1. orthorhombic Na4Hf3O9 (P212121): r2SCAN0 volume per atom 12.6 Å^3/atom
2. tetragonal Be4MgSe5 (I-4): r2SCAN+rVV10 volume per atom 18.6 Å^3/atom
3. rhombohedral GeSbTe3 (R3m): vdW-DF-cx volume per atom 29.1 Å^3/atom
4. trigonal Mg2La8P3S6 (P-3m1): r2SCAN+rVV10, from the optical spectrum ωp,intra 3.24 eV